Simulation summary

Crystal; Space group; System; Method; Remark; Energy of formation [eV]
Sb4S3Te3; -; neutral S vacancy (3-fold site) in a sheet, 20-atom cell, from the pure elements; PBE+D3(BJ); doubtful: it includes the strain energy of another functional's geometry; 1.35
Ge1 S2 Se2 Sn1; C2/m, No. 12; neutral selenium-site vacancy, supercell size: 36 atoms, reference: pure elements; rev-vdW-DF2; -; 0.99